{"compound": "intermetallic Hg₂PbBi₅", "space_group": "Cm, No. 8", "system": "+2.4% biaxial strain in the (010) plane", "method": "PET-OMAD-S (machine-learned potential)", "average volume per atom [A^3/atom]": 29.4}